Calculated properties

1. reaction Ni(CH3N(CH3)CH2C(CH3)O)(dmap)* → Ni(dmap)* + CH3N(CH3)CH2C(CH3)O* on Ni(111), dmap: 1-dimethylamino-2-propoxide: r2SCAN+rVV10//rev-vdW-DF2 (remark: this method puts whole depositions too far uphill) ΔE_rxn (species adsorbed separately) 0.05 eV
2. splitting of surface-bound HI into hydrogen and iodine adatoms on the (111) face of iridium already carrying 2.9 PF3 per square nanometer, periodic surface cell of 1.03 square nanometres: RPBE//rev-vdW-DF2 (remark: the saddle is mainly another motion than the bond's breaking) energy barrier for the surface reaction from the adsorbed initial state 0.24 eV, reverse reaction barrier with respect to separately adsorbed products 1.69 eV
3. Hf(NEtMe)4 adsorbed on hydroxylated wurtzite ZnO(0001), with 5.6 bridging OH per nm², coverage 0.69 per nm², intact: r2SCAN+rVV10 (remark: the slab has an unscreened polarization field; a bond of the surface opens) deformation energy of the surface 1.77 eV, E(adsorbate in adsorbed geometry) − E(relaxed free adsorbate) 2.53 eV, interaction energy of adsorbate and substrate frozen in their adsorbed geometries -7.14 eV, nonlocal dispersion component of E_ads -1.05 eV
4. Pd at the Cu(111)/Al-terminated wurtzite AlN(0001) coincidence interface, one impurity atom per 0.72 nm², near-coincidence match of 13:9 surface cells, in-plane rotation 13.9°, misfit accommodated by straining AlN -2.2% and -2.2%: RPBE (remark: the same calculation in r2SCAN missed its lab check; an idealized interface, with no sites tried inside the AlN; the conductor would break within itself first) change in Griffith work of interfacial separation per solute atom (Rice-Wang, negative if embrittling), solute on the copper fracture surface 0.24 eV
5. non-crystalline Ga-Zn oxide of metal composition Ga:Zn = 2:1, O atom (bonded to 2 Ga; 2.69 Å from the defect) at an O vacancy with one H 2.8 Å away (charge -1; as H on metal; the missing O was bonded to 2 Ga and 1 Zn; the metals nearest to the vacant site are Ga at 1.5 Å, Ga at 1.5 Å, Zn at 2.6 Å, Ga at 3.5 Å and Zn at 3.5 Å): LAK on r2SCAN geometries (remark: such values missed their lab check; a learned potential made the glass; metals trap two of the electrons; the sign means little, as η is near 1) ¹⁷O QCC (C_Q) -4.97 MHz
6. gaseous InH2(NH3), name: amminedihydridoindium: G0W0@ωB97X-D3(BJ)//ωB97X-D3(BJ) (remark: not checked against measurements) negative of the energy of occupied level 1 relative to vacuum, counted from the highest, degenerate levels grouped 6.6 eV, negative of the energy of occupied level 2 relative to vacuum, counted from the highest, degenerate levels grouped 9.4 eV, negative of the energy of occupied level 3 relative to vacuum, counted from the highest, degenerate levels grouped 10.0 eV, negative of the energy of occupied level 4 relative to vacuum, counted from the highest, degenerate levels grouped 11.3 eV, negative of the energy of occupied level 5 relative to vacuum, counted from the highest, degenerate levels grouped 11.7 eV, negative of the energy of occupied level 6 relative to vacuum, counted from the highest, degenerate levels grouped 14.0 eV
7. hydroxylated MgO(111), with 13.1 bridging OH per nm², reaction O-H* + Ti(NMe2)4 → O-Ti(NMe2)3* + HNMe2 (first ligand exchange), computational cell spanning 0.91 nm^2: RPBE//r2SCAN+rVV10 (remark: r2SCAN+rVV10 missed its lab check on barriers; a higher saddle may lie on the way; crowded by its periodic images) reaction barrier with respect to the adsorbed initial state 1.92 eV, TS energy relative to isolated reactants 2.58 eV, E(TS) − E(adsorbed products) 0.86 eV, overall energy barrier including desorption (largest rise from any state to a subsequent one) 2.58 eV
8. interstitial H in amorphous In-Ga-Sn-Zn oxide (In:Ga:Sn:Zn = 2:1:1:2): HISS (remark: a learned potential made the glass; not checked against measurements; in r2SCAN it would probably ionise first at some sites) standard deviation of the easiest single hop's barrier height over sites, for H hopping from metal to metal in charge state -1 0.31 eV
9. a-HfO2 (6.7 OH/nm²), C atom (in C4H10O3P; bonded to 2 H, C and P) of reacted BuPO3H2 (split into C4H10O3P (on Hf) and H (on O)), adsorbate coverage of 0.42 per nm²: r2SCAN ΔSCF on r2SCAN+rVV10 geometries (remark: not checked against measurements; one small patch, and a learned potential made the glass; other products may be lower) core-level C 1s binding-energy shift (relative to C bonded to 2 H, C and P in gaseous BuPO3H2) -1.38 eV, initial-state part of the C 1s shift (relative to C bonded to 2 H, C and P in gaseous BuPO3H2) -0.39 eV, final-state (screening) part of the C 1s shift (relative to C bonded to 2 H, C and P in gaseous BuPO3H2) -0.99 eV
10. TaI5/TaSi2(10-12) (Si-terminated, Si precoverage 11.8 nm⁻²), periodic surface cell of 1.53 square nanometres: r2SCAN+rVV10//rev-vdW-DF2 (remark: the same calculation in rev-vdW-DF2 missed its lab check on clean surfaces; an adsorbed state may be short-lived; the clean surface was searched harder than the layer) adsorption energy relative to that on the clean surface (positive = destabilized) 0.45 eV
11. ZnTe (F-43m) with Br on 3.12% of the Te sites (5.6×10²⁰ cm⁻³), periodic array of neutral dopants, at the undoped r2SCAN+rVV10 lattice, no spin-orbit coupling: TASK on r2SCAN geometries (remark: not checked against measurements) penetration of the Fermi level into the rigid conduction band of the undoped host filled with as many electrons 0.473 eV, D(E_F) for rigid bands of the pure host at matched electron density 3.8e+21 per eV per cm³
12. cubic CoSi2 (#225), P bound to the Co vacancy, P coordination: 8 Si, incl. E_f(V_Co) vs. elemental Co, P source: P2 gas: r²SCAN (remark: not checked against measurements) heat of solution without zero-point correction 0.48 eV, dissolution energy including zero-point vibrational energy 0.51 eV